At the ωB97X-D3(BJ) level, the transition state of the gas-phase ligand exchange MoCp2Cl2 + SiH3N(CH3)2 → Mo(N(CH3)2)Cp2Cl + SiH3Cl (singlet pathway, elementary step 1 of 2) shows a magnitude of the imaginary wavenumber of 148 cm^-1 and a total Hirshfeld charge of the reactant 1 fragment of 0.14 e.
At the ωB97M-V/SMD//B3LYP-D4 level, the first intermediate in the aqueous cleavage of the Si-Si bond of Si(SiH3)F2-SiH3 (a cluster model of silicon) by HF2⁻ (2 further explicit waters, etchant at 1 mol/L, associative path; at this point: adduct) shows a bond order (Wiberg) of the Si–Si linkage to the departing fragment of 0.92, an intrinsic atomic orbital partial charge on the central silicon atom of 1.21 e and a net atomic charge of the leaving Si from IAO population analysis of 0.32 e.
According to DD-r²SCAN, the boron-hafnium pair (B_Si–Hf_Si) in beta-Si3N4 (most favourable atomic arrangement for each defect charge) (remark: the supercell may bias an open shell's anisotropy; not checked against measurements) has a dE_f/dε for biaxial strain in the (001) plane, tension positive, q = 0 of -146 meV/%, a lowest slope of formation energy vs. tensile strain among defect orientations, uniaxial stress along [100], charge 0 of -143 meV/% and a strain sensitivity of the defect formation energy under [100] uniaxial tensile stress, signed maximum over orientations (q = 0) of 18 meV/%.
At the r²SCAN + one-dimensional multiphonon theory with HSE06 coupling level, a beryllium-on-aluminum substitution (Be_Al) in wurtzite AlN in P6_3mc, No. 186 (spin-polarized, total moment 1 μB at charge state 0 and 0 μB at charge state -1) (remark: from an extrapolated curve; near or past the s-wave limit, so it only shows fast capture; such values missed their lab check badly, and real capture can be far faster) shows a σp (direct multiphonon, 300 K, q = -1) of 7.6e-13 cm².
According to hybrid DFT (HSE06), gallium interstitial near the heterointerface of an amorphous HfO2 film on amorphous InGaZn4O7 (5.0 Å into the amorphous HfO2 from interface 1, bonded to 6 O at charge +3) (remark: one site in one model; shallow levels aren't counted) has a lowest-formation-energy charge state across the whole amorphous InGaZn4O7 band gap of 3 e.
According to binary-encounter-Bethe (BEB) theory on G0W0 levels//ωB97X-D3(BJ), gaseous Mo(acac) (name: (acetylacetonato)molybdenum) (remark: not checked against measurements; a ground state's spin is unsure) has an electron-impact TICS at 50 eV of 21.8 Å², an electron-impact TICS at 70 eV of 22.9 Å², an electron-impact TICS at 100 eV of 22.3 Å², an electron-impact TICS at 200 eV of 17.8 Å², an electron-impact TICS at 500 eV of 10.6 Å² and an electron-impact TICS at 1000 eV of 6.42 Å².
According to HSE06 on r²SCAN geometries, an H atom (neighbours Ga at 1.56 Å (which has 3 O), Zn at 1.96 Å (4 O), Zn at 2.07 Å (5 O); nearest O at 2.53 and 2.56 Å) at an O vacancy holding two H (charge +2; as one H on metal and a hydroxyl; the missing O was bonded to 2 Ga and 2 Zn; nearest metals Zn at 1.5 Å, Ga at 1.9 Å, Zn at 2.2 Å, Ga at 2.3 Å and Ga at 3.3 Å) in amorphous In-Ga-Zn oxide (In:Ga:Zn = 1:3:2) (remark: such values missed their lab check, which had only other elements; a learned potential made the glass) has a quadrupolar coupling C_Q(²H) of 0.081 MHz and an EFG asymmetry parameter η of 0.32.
At the r²SCAN+rVV10 level, a freestanding (110)-oriented rutile GeO2 (P42/mnm) film 6 cation layers thick (uncovered surfaces, 2×1 periodic cell) (remark: not checked against measurements; the k-mesh can miss a band edge) shows an E_vac − E_VBM averaged over both surfaces of 8.20 eV, an electron affinity averaged over both surfaces of 6.05 eV and a theoretical band gap (counting any surface states) of 2.15 eV.
At the DFT (r2SCAN) level, a nickel-on-carbon substitution (Ni_C) in NbC in Fm-3m, No. 225 shows a Bader charge on Ni of -1.08 e, a μ(Ni) of 0 Bohr magnetons, a V_rel of 6.7 Å³ and a minimum Ni-Nb distance of 2.39 Å.
According to DFT (r2SCAN), a rhodium interstitial (Rh_i) in Ti2N in P4_2/mnm, No. 136 has a μ(Rh) of 0 Bohr magnetons, a V_rel of 14.3 Å³, a minimum Rh-Ti distance of 2.27 Å and a minimum Rh-N distance of 2.64 Å.
At the r²SCAN+rVV10 level, the reaction O-H* + SiCl4 → O-SiCl3* + HCl (first ligand exchange) on hydroxylated wurtzite ZnO(0001), with 5.6 bridging OH per nm² (1.08 nm² cell) (remark: other bonds change too; the polar slab has an unscreened field) shows a post-reaction bond distance R(Si-O) of the newly formed bond of 1.57 Å.
According to DFT (r2SCAN), arsenic-doped diamond (Fd-3m, 3.12% of C sites substituted, 5.5×10²¹ cm⁻³) (periodic dopants in the neutral charge state, lattice vectors of the r2SCAN-relaxed undoped host, spin-orbit effects omitted) (remark: not checked against measurements) has a number of conduction electrons per impurity atom of 1.
According to r²SCAN molecular dynamics, one impact of a neutral 25 eV He atom on W(100) without adsorbates (normal incidence, impact parameters 1.81 and 1.89 Å to two top-layer W atoms, slab at 0 K, depth measured from the topmost host atom, positive inward) (remark: one trajectory, not a mean) has a r(projectile–nearest atom) at t = 169.1 fs of 3.92 Å.
According to r²SCAN+rVV10, the polar Pca2₁ phase of HfO2 with 6.25 cat.% Mg and 6.25 cat.% W (fully relaxed, single Hf28Mg2W2O64 SQS) has a mass density of 10.177 g/cc and an effective frequency of the polar phonons of 306 cm^-1.
According to DFT (r2SCAN), an arsenic-on-oxygen substitution (As_O) in monoclinic HfO2 in P2_1/c, No. 14 (threefold-coordinated O site, charge state +5, As relaxed off-site into an interstitial–vacancy-like configuration) has an As displacement from the ideal lattice site of 1.87 Å.
At the r²SCAN on HSE06 geometries level, the chlorine-zinc pair (Cl_O–Zn_Al) in alpha-Al2O3 (charge +1, spin 1/2, about C1 symmetry, nucleus: Al with 5 O at 1.78 to 2.03 Å and 1 Cl at 2.25 Å, 2.03 Å from the atom with the most spin) shows a Voronoi atomic spin population ρ of -0.005 electrons.
At the r²SCAN+rVV10 level, the reaction GeH3SiH3(g) → GeH2SiH3* + H* (dissociative adsorption) at facing atoms of two dimer rows (bare Si and bare Si) on clean silicon (001) surface with the 2×1 reconstruction (cell area 2.36 nm²) shows a zero-point energy correction to the adsorption energy before reaction of 0.01 eV.
According to LC-ωPBE-D3(BJ)/SMD//B3LYP-D4, Ti–O bond cleavage in Ti(OH)3-OTi(OH)3 (TiO2 cluster model) by HO2⁻ in aqueous solution with the anion's O–O bond left intact (extra explicit waters: 3, etchant: 1 M, path: new group binds to the metal first) (remark: this method missed its lab check; the metal has fewer neighbors than in many solids, so may react far more easily than its film; the metal may hold too few waters; ωB97M-V's barriers on metals are below measured ones; forms with a further bridge, which can be much lower, were left out) has an overall free-energy barrier ΔG‡ (25 °C, largest climb from the reactants or any earlier minimum) of 35.4 kJ mol⁻¹ and a log10 of the Eyring rate constant per bond (s⁻¹) at 25 °C and 1 M etchant of 6.6.
According to hybrid DFT (HSE06), the scandium-titanium pair (Sc_Hf–Ti_Hf) in ordered Hf0.5Zr0.5O2 in Pc, No. 7 (polar orthorhombic phase, Hf and Zr in alternate (001) planes, charge 0, spin 1/2, about C1 symmetry, nucleus: Zr with 7 O at 2.02 to 2.29 Å, 2.28 Å from the atom with the most spin) (remark: a lower, rearranged state exists) has a Voronoi atomic spin population ρ of -0.008 electrons, an integrated s spin density inside the atomic PAW sphere of -0.002 electrons and a d-orbital spin population in the atom's PAW sphere of -0.006 electrons.
According to ωB97X-D3(BJ), the product complex of the gas-phase ligand exchange Rh(CH2CHCH2)3 + GeH4 → RhH(CH2CHCH2)2 + GeH3CH2CHCH2 (singlet) has a Rh–C distance (bond broken in the reaction) of 2.23 Å, a rhodium-carbon bond order from Mayer analysis for the bond that the reaction breaks of 1.03, a Ge–H distance (bond broken in the reaction) of 2.69 Å, a germanium-hydrogen bond order from Mayer analysis for the bond that the reaction breaks of 0.04, a Rh-H internuclear distance for the bond formed in going from reactants to products of 1.57 Å and a Rh-H MBO (bond formed on reaction) of 0.74.
According to hybrid DFT (HSE06), the manganese-lithium pair (Mn_Ga–Li_i) in wurtzite GaN in P6_3mc, No. 186 (charge 0, spin 5/2, about Cs symmetry, nucleus: Ga with 4 N at 1.90 to 1.96 Å, 3.09 Å from the atom with the most spin, mean of 2 alike) has an e²qQ/h for ⁶⁹Ga of -10.5 MHz, an EFG asymmetry parameter η of 0.62, a Voronoi atomic spin population ρ of 0.012 electrons, an integrated s spin density inside the atomic PAW sphere of 0.003 electrons, a p-orbital spin population in the atom's PAW sphere of 0.003 electrons and a d-orbital spin population in the atom's PAW sphere of 0.004 electrons.
According to r²SCAN+rVV10//rev-vdW-DF2, the reaction Hf(NH3)(Cp)* → Hf(NH2)(Cp)* + H* on Hf/N-terminated HfN(100) (remark: this method puts whole depositions too far uphill) has a reaction energy for separately adsorbed reactants and products of -2.27 eV.
At the r²SCAN on r²SCAN+rVV10 geometries level, the reaction W-O + HCl → W-Cl + H-O of one molecule with one W-O bond in WO3 with an amorphous structure (scission of a representative 1.81 Å bond, with 4 O around the attacked tungsten and 2 W subtending 124° at the leaving oxygen) (remark: the same calculation in r2SCAN+rVV10 missed its lab check on reaction energies; a learned potential made the glass; its cells are open ones, with large voids; the search is unsure in glasses with a metal; the attacked bond doesn't fully break) shows a product-state energy with the free molecule plus empty glass as the zero of energy (negative = more stable) of 0.11 eV.
According to RPBE//rev-vdW-DF2, the reaction COOH* → CO* + OH* on Si-terminated HfSi(210) (axes b < c < a) has a forward activation barrier from the adsorbed reactant of 0.23 eV.
At the RPBE//rev-vdW-DF2 level, I-precovered Mo(110) (5.3 I per nm²) with adsorbed CH3O (supercell area of 1.12 nm²) (remark: the same calculation in rev-vdW-DF2 missed its lab check on clean surfaces; the layer rearranges into a higher form than its reference, and a lower one may exist) shows a formation energy E_f with respect to gaseous CH4, H2O and H2 of 1.03 eV and a ΔE_ads relative to the clean surface (positive = weaker adsorption) of 0.72 eV.
At the PBEsol ΔSCF on HSE06 geometries level, a Hf atom (bonded to 5 O at 1.90 to 2.19 Å; 2.1 Å from the defect's centre; 1.7 Å into the monoclinic HfO2 from the interface) at an O vacancy (charge 0; 3.5 Å into the monoclinic HfO2 from the interface) in a stack of monoclinic HfO2(001) on amorphous SiO2 (remark: atoms' shifts narrowly missed their lab check; one small model of the interface; the frozen core made Hf's shifts 21% too large in test molecules) shows a shift in the hafnium 4f binding energy from its average in the interior of the monoclinic HfO2 in the structure without the defect of -0.95 eV, an initial-state term of ΔEB(Hf 4f) relative to the mean EB inside defect-free monoclinic HfO2 of -0.73 eV and a Hf 4f ΔBE, final-state part (ref. mean line inside defect-free m-HfO2) of -0.22 eV.
According to HSE06 on r²SCAN geometries, a Ga atom (bonded to 3 O and 1 H; to 4 O without the defect; 1.74 Å from the defect) at an O vacancy holding one H (charge +1; as H on metal; the missing O was bonded to 2 Ga and 1 Zn; nearest metals Ga at 1.9 Å, Ga at 2.0 Å, Zn at 2.6 Å, Zn at 3.0 Å and Zn at 3.4 Å) in amorphous gallium zinc oxide with an atomic Ga:Zn ratio of 1:5 (remark: such values missed their lab check; a learned potential made the glass) has a NQCC C_Q for Ga-71 of 23.5 MHz.
At the r²SCAN+rVV10 level, antipolar orthorhombic (Pbca) Hf0.5Zr0.5O2 with Sr on 3.12% of the cation sites and compensating vacancies on 1.56% of the O sites (clamped to the polar phase's (111) plane at +3% biaxial strain, in its own lowest orientation, one quasi-random Zr16Hf15SrO63 cell) shows an average effective coordination number of O of 3.3 and a mean bond length around O of 2.154 Å.
According to DFT (r2SCAN), an In atom (bonded to 5 O; 3.05 Å from the defect) at interstitial H (charge -1; as H on metal; nearest metals In at 1.9 Å, In at 2.0 Å, Zn at 2.9 Å, In at 3.1 Å and In at 3.1 Å) in amorphous In-Zn oxide (In:Zn = 2:1) (remark: not checked against measurements; a learned potential made the glass; usually not the lowest form at this charge; without the cell's charged background, about 0.2 eV higher per unit of positive charge; with the core hole its sign may differ) has an In 1s binding energy shift in the initial-state approximation, relative to the In mean in the pristine film of -0.34 eV and an initial-state In 1s core-level binding energy shift relative to the same atom in the defect-free structure of 0.02 eV.
According to PBEsol on r²SCAN+rVV10 geometries, a free-standing (-111) film of 6 cation layers cut from monoclinic (P21/c) Hf0.5Zr0.5O2 (Hf and Zr in alternate planes, bare, doped with 1 Ce for Hf per 44 Å² cell, dopants in the middle layers) (remark: not checked against measurements) has a Ce incorporation energy per Ce (fluorite CeO2 in, monoclinic HfO2 out) of 0.833 eV per Ce and a doping-induced change in vacuum-level offset (absolute value) of 0.08 eV.
At the PBE0-D3(BJ) on r²SCAN+rVV10 geometries level, the reaction Al-N + H2 → Al-H + H-N of one molecule with one Al-N bond in Al3O3N with an amorphous structure (attack at Al bearing 1 O and 3 N, at one 2.04 Å bond selected for a low-energy TS, leaving N attached to 4 Al with its other bonds at 107°, 110° and 112° to this one) (remark: not checked against measurements; a learned potential made the glass; the search is unsure in glasses with a metal) shows a ΔE(free molecule + empty glass → pre-reaction complex) of 0.55 eV.
According to PBEsol on HSE06 geometries, B on Mg's site next to N on O's site in MgO in Fm-3m (charge +1, spin 1/2, about Cs symmetry, nucleus: O with 1 B at 1.41 Å and 4 Mg at 2.16 to 2.25 Å, 2.44 Å from the atom with the most spin, mean of 2 alike) (remark: this charge is never the stable one) has a ¹⁷O isotropic hyperfine coupling constant of -1.75 MHz, an electron–nuclear dipolar coupling constant T for ¹⁷O (A∥ = A_iso + 2T) of -5.92 MHz, an electric quadrupole interaction constant eQV_zz/h of O-17 of -3.69 MHz and a Voronoi atomic spin population ρ of 0.032 electrons.